DFT results

compound; space group; case; theory; remark; result
Na2MoCl2F4; C2/m; -; DFT (r2SCAN); -; maximum local spin moment 1.686 μB
SmCuPb; Cmc21; -; DFT-PBEsol; -; average volume per atom 23 Å3/atom
Mg3YRhNi7; R3m, No. 160; substitutional Au on the Rh site (Au(Rh)), site fraction 1/4; hybrid DFT (HSE06); -; electronic density of states near the Fermi level (within about 0.4 eV) 0.597 states/eV per atom
Ru4Rh5; I4/mmm, No. 139; -; DFT (r2SCAN); -; electronic density of states near the Fermi level (within about 0.4 eV) 0.968 states/eV per atom
LiAgGa2S4; I-4, No. 82; neutral Ag vacancy defect (v(Ag)), 32-atom host supercell, chemical potentials taken from the elemental phases; DFT-PBEsol; -; E_form 1.5 eV
ordered PtSe1.5Te0.5; P2/m, No. 10; -; rev-vdW-DF2; -; electronic density of states near the Fermi level (within about 0.4 eV) 0.297 states/eV per atom
(1 0 0)-oriented RaSr2F6 surface; I4/mmm, No. 139; film thickness 8.4 Å; HLE16; -; E_vac − E_VBM 8.1 eV
VCoSi; R-3m; (11-20) surface, 7.5 Å film; DFT (r2SCAN); doubtful; E_surf 2.0 J m⁻²
Rh3CoAl4; P4/mmm, No. 123; neutral Rh on the Al site (Rh(Al)) (8-fold site), 32 atoms/cell; HSEsol; -; "electronic density of states near the Fermi level (within about 0.4 eV) 0.216 states/eV per atom; DOS spin polarization near EF 27.83 %; total magnetic moment per cell 4.87 μB; maximum local spin moment 1.172 μB"
(1 1 0)-oriented HfMoSi4 surface; P4/mmm, No. 123; film thickness 9.1 Å; DFT-PBEsol; -; workfunction 4.2 eV
(1 1 0)-oriented KNa2P surface; Fm-3m, No. 225; film thickness 10.1 Å; hybrid DFT (HSE06); -; "avg. NN distance rNN 2.976 Å; z_max − z_min of the slab's atomic positions 10.26 Å; minimum atomic pair distance r_min 2.813 Å"
Sb2AsS2; C2/m, No. 12; substitutional Zn on the Sb site (Zn(Sb)) (3-fold site), site fraction 1/12; rVV10; -; substitutional energy 0.6 eV
Sc2AgSi2; P4/mbm, No. 127; -; DFT (r2SCAN); -; electronic density of states near the Fermi level (within about 0.4 eV) 0.454 states/eV per atom
TiRu4Al3; I4/mmm; -; rev-vdW-DF2; -; electronic density of states near the Fermi level (within about 0.4 eV) 0.686 states/eV per atom
(1 0 0)-oriented Nb2CuSi2 surface; Immm, No. 71; film thickness 7.3 Å; DFT-PBEsol; -; electronic density of states near the Fermi level (within about 0.2 eV) 0.755 states/eV per atom
4H-NbSe2; P-6m2, No. 187; substitutional Zr on the Nb site (Zr(Nb)) (site 3 of 3), site fraction 1/12; GFN1-xTB (tight binding); -; electronic density of states near the Fermi level (within about 0.4 eV) 1.026 states/eV per atom
(1 0 0)-oriented Cd2HgTe3 surface; Pmn2_1, No. 31; film thickness 9.2 Å; sX-LDA; -; calculated minimum direct band gap 1.573 eV
(1 0 0)-oriented HfCu4Zn4 surface; I4/mmm, No. 139; film thickness 12.6 Å; DFT (r2SCAN); -; "avg. NN distance rNN 2.562 Å; z_max − z_min of the slab's atomic positions 11.38 Å; minimum atomic pair distance r_min 2.499 Å"
BaAlGeF; P4/nmm; (101) surface, 3.9 Å film; DFT (r2SCAN); -; "avg. NN distance rNN 2.520 Å; z_max − z_min of the slab's atomic positions 2.366 Å; minimum atomic pair distance r_min 2.480 Å"
Cu2NbVO6; R3, No. 146; -; DFT-PBEsol; -; electron effective mass m* 1.85 m_e
Ag5Se; P-62m, No. 189; neutral Ag vacancy defect (v(Ag)) (next to 10 Ag and 2 Se), Ag-rich limit, 36-atom supercell; MS-PBEl; doubtful: it includes the strain energy of another functional's geometry; E_form 0.5 eV
Ir6SnGe2B6; Fmmm, No. 69; -; PET-OMAD-S (machine-learned potential); -; maximum zone-centre vibrational frequency of the computational cell 660.9 cm^-1
Ca2Cu4AlGe3; C222; Au substituting for Cu (site 3 of 3), 1 in 12; DFT (r2SCAN); -; electronic density of states near the Fermi level (within about 0.4 eV) 0.366 states/eV per atom
(1 0 0)-oriented Ni7GaAs2 surface; I4/mmm, No. 139; film thickness 7.2 Å; DFT (LDA); doubtful: the cells may differ in a second way, such as a distortion that only some of them made, so their differences needn't come from the stated change; workfunction 4.8 eV